DFT results

Calculations on HfV2S6 (space group P-31m) with HSE06+D3(BJ) yield a magnetic moment per atom of 0.22 μB per atom.

Calculations on HfRu2Si2 (space group I4/mmm) with r2SCAN yield a room-temperature resistivity of 20.5 μΩ cm.

With PBEsol, we obtain for ordered AlP0.5Sb0.5 (space group R3m) (at 2 gigapascals) an atomic volume of 24.0 Å³/atom.

Calculations on Ru2Pt (space group P-62m) with r2SCAN+rVV10 yield a DOS within ~0.2 eV of E_F of 1.157 states/eV per atom.

With r2SCAN+D3(BJ)-ATM, we obtain for In7PAs6 (space group R3m) an atomic volume of 27.8 Å³/atom.

With r2SCAN+D4, we obtain for BeCd3TeS3 (space group R3m) a calculated smallest valence-to-conduction band gap at the same k-point of 1.582 eV.

With HSE06, we obtain for intermetallic IrIn2 (space group C2/m) ((001) biaxial strain, ε = +1.5%) an atomic volume of 20.2 Å³/atom.

With vdW-DF2, we obtain for intermetallic Cu2GaZn3 (space group P-4m2) (at the lattice parameters of Cu2GaAl3) a calculated band gap E_g of 0.00 eV.

Calculations on CdSnSeO6 (space group P312) with DD-RSH-CAM yield a calculated band gap E_g of 4.31 eV.

Calculations on Sr4GeS5 (space group I4) (at 2 gigapascals) with optB88-vdW yield an atomic volume of 25.8 Å³/atom.

With HSE06, we obtain for Be2HgZnTe4 (beryllium mercury zinc telluride) (space group P3m1) a calculated smallest valence-to-conduction band gap at the same k-point of 1.526 eV.

Calculations on GeBi4STe6 (space group P-3m1) with rVV10 yield an electron effective mass m* of 0.18 m0.

Calculations on layered perovskite strontium pyroniobate (space group Cmc21) with r2SCAN50 yield a calculated smallest valence-to-conduction band gap at the same k-point of 7.502 eV. As measured, Sr2Nb2O7 (Cmc21) has a band gap of 3.9 eV (layered perovskite).

Calculations on Bi2O2Se (bismuth oxyselenide) (space group I4/mmm) (uniaxial strain ε = +0.5% along [001]) with PBEsol (remark: without LO-TO splitting) yield a highest-frequency Γ mode without LO–TO splitting of 434 cm^-1.

Calculations on In2SnSTe2 (space group P3m1) with HISS yield a calculated band gap E_g of 0.00 eV.

Calculations on FrNaCuPo2 (space group I-4m2) with PET-MAD-S 1.6 (machine-learned potential) (remark: doubtful: it relaxed to a cell whose proportions differ from the given one's by over 8%) yield an elastic stiffness constant C44 of 6.16 GPa, a Voigt-Reuss-Hill Poisson ratio ν_VRH of 0.379, a speed of sound (longitudinal, polycrystalline) of 2.116 km s⁻¹, a polycrystalline transverse sound velocity of 0.935 km s⁻¹ and a θ_D from elastic constants of 96.07 K.

Calculations on intermetallic FeIr2Rh (space group I-4m2) (at 4 gigapascals) with r2SCAN (remark: without LO-TO splitting) yield a highest-frequency Γ mode without LO–TO splitting of 221 cm^-1.

With PBEsol+DMFT, we obtain for intermetallic RuCoNiAl3 (space group P3m1) a calculated band gap E_g of 0.00 eV.

With HSE06, we obtain for Sn2PbSi (tin lead silicide) (space group P3m1) (at 4.5 gigapascals) (remark: without LO-TO splitting) a highest-frequency Γ mode without LO–TO splitting of 454 cm^-1.

With PBEsol+DMFT, we obtain for YMo2B6 (yttrium molybdenum boride) (space group P6/mmm) (at the lattice parameters of YNb2B6) a max. long-lived d moment (PM state) of 0.277 μ_B, an instantaneous d-shell moment (maximum over sites) of 1.775 μ_B and a QP mass enhancement of 1.223.

With LAK, we obtain for intermetallic Sc2ZnAl (space group Fm-3m) a calculated band gap E_g of 0.00 eV.

With optB88-vdW, we obtain for Y4Pb7Ge (yttrium lead germanide) (space group Cm) (remark: doubtful: it includes the strain energy of another functional's geometry) an alloy formation enthalpy from the Cmcm parent compounds YGe2 and YPb2 of 36.11 meV/atom.

With r2SCAN+D3(BJ), we obtain for HfZrSe2Te2 (space group Cm) (remark: without LO-TO splitting) a highest-frequency Γ mode without LO–TO splitting of 228 cm^-1.

With HSE06, we obtain for InGaAlN3 (indium gallium aluminum nitride) (space group P3m1) (at 5 gigapascals) a calculated smallest valence-to-conduction band gap at the same k-point of 2.050 eV.